1. monoclinic EuSiSe₃ (P2₁, no. 4): r²SCAN+rVV10 mean atomic volume 27.9 Å³/atom
2. hexagonal TlVCl₃ (P6₃/mmc, no. 194): GGA-PBE volumetric mass density 4.65 g/cm³, formation energy with respect to competing phases -20 meV atom⁻¹, cohesive energy (E_coh) 3.51 eV per atom
3. trigonal NiZrWO₆ (P312, no. 149): r²SCAN+U total magnetic moment per atom 0.00 μ_B/atom
4. Tm6AuSiN2 (R32): r²SCAN volumetric mass density 10.72 g/cm³, DOS at EF 0.398 per eV per atom
5. rhombohedral LiMo₂S₄F (R-3m, no. 166): r²SCAN total magnetic moment per atom 0.00 μ_B/atom
6. hexagonal K₃NiCl₅ (P6₃/mcm, no. 193): r²SCAN+U (remark: the magnetic order is undecided) largest local moment 1.70 Bohr magnetons, μ_0M_s 0.10 T, energy advantage of parallel spin alignment over the best alternative arrangement 0.0 meV per magnetic atom
7. tetragonal UOs₂P₂ (I4/mmm, no. 139): r²SCAN mean atomic volume 15.8 Å³/atom
8. Zr6Rh2Pd (I4/mcm): r²SCAN bulk modulus B0 133 GPa
9. monoclinic N₂S₃O (Cc, no. 9): r²SCAN+D4 total magnetic moment per atom 0.00 μ_B/atom
10. monoclinic In₂Se₂S (Cm, no. 8): r²SCAN+rVV10 mean atomic volume 25.3 Å³/atom
11. tetragonal BaCuAl₄Ge₂ (P4/mmm, no. 123): r²SCAN bulk modulus B0 63 GPa
12. tetragonal Ti₄CrSi₃ (I4/mcm, no. 140): r²SCAN largest local moment 2.05 Bohr magnetons, μ_0M_s 0.00 T, magnitude of the spin polarization at the Fermi level 0.0 %, energy advantage of parallel spin alignment over the best alternative arrangement -91 meV per magnetic atom
13. cubic MgThF₆ (Fm-3m, no. 225): PBE0 mean atomic volume 18.8 Å³/atom
14. orthorhombic CsGaS₂ (Fddd, no. 70): GGA-PBE total magnetic moment per atom 0.00 μ_B/atom
15. Zr2Nb3Si4 (P21/c): r²SCAN volumetric mass density 6.34 g/cm³, formation energy with respect to competing phases -87 meV atom⁻¹, cohesive energy (E_coh) 6.41 eV per atom, DOS at EF 0.32 per eV per atom
16. monoclinic SnP₆S (Cm, no. 8): HSE06 calculated E_gap 0.00 eV
17. hexagonal VZn₂ (P6/mmm, no. 191): GGA-PBE largest local moment 1.85 Bohr magnetons, μ_0M_s 0.00 T, magnitude of the spin polarization at the Fermi level 0.0 %, energy advantage of parallel spin alignment over the best alternative arrangement -149 meV per magnetic atom
18. rhombohedral B₃O₃N (R32, no. 155): r²SCAN mean atomic volume 9.5 Å³/atom
19. UMn2N (P4/nmm): the learned potential PET-OMATPES, at its own relaxed structure and not DFT's volume after relaxation with a machine learning potential 15.41 Å³/atom, formation energy from a machine learning potential at its own optimized geometries -0.690 eV per atom, machine-learned force field energy above the hull of competing phases at MLFF-optimised geometries 81 meV atom⁻¹
20. trigonal K₂CrF₆ (P-3m1, no. 164): r²SCAN+rVV10 energy cost of F₂ loss 4.48 eV per molecule, weight fraction released as F₂ in the first step 7.8 %
21. tetragonal ZrZnAl₂ (P4/mmm, no. 123): r²SCAN mean atomic volume 16.7 Å³/atom
22. monoclinic ReTcO₄ (P2/c, no. 13): r²SCAN G 159 GPa, elastic modulus 400 GPa
23. monoclinic BaPbP₂S₆ (Pc, no. 7): r²SCAN+rVV10 mean atomic volume 24.5 Å³/atom
24. hexagonal LuFeBe₄ (P-6m2, no. 187), without spin polarization: r²SCAN formation energy from the elements -0.01 eV per atom